## BeCd2Hg2S5 [P1]
DFT-PBEsol results
alloy formation enthalpy from the I-4 parent compounds BeCd4S5 and BeHg4S5: 0.341 meV per atom

## BeCd3HgS5 (beryllium cadmium mercury sulfide) [P1]
DFT-PBEsol results
alloy formation enthalpy from the I-4 parent compounds BeCd4S5 and BeHg4S5: 0.175 meV per atom